DFT results

rock salt molybdenum mononitride / PBE+D2 / ΔE_f -0.17 eV/atom; vs lab value: MoN (phase not stated): formation enthalpy -70 kJ/mol
rhombohedral YLuO₃ [R-3c] / LDA / ΔE_f -3.89 eV/atom